First-principles data

Formula; Space group; Theory; Small-sphere absorption in water over the 400–700 nm range [μm²/μm³]; Small-sphere absorption in water over the 700–1350 nm range [μm²/μm³]
MgAuP; P3m1; r²SCAN; 9.4; 12
orthorhombic Rh2SiSb; Pmn21; r²SCAN; 11; 3.6
Mg5Al2; Ibam; r²SCAN; 6.4; 2.0
V3NiIr2; Cmmm; r²SCAN; 8.1; 3.8
orthorhombic PtMgBa; Pnma; r²SCAN; 26; 5.7
rhombohedral Sn2Mn3Se2; R-3m; r²SCAN; 17; 6.9
Ca4Ag3In; R-3m; r²SCAN; 39; 3.7
hexagonal AlPd2Ba; P63/mmc; r²SCAN; 29; 5.3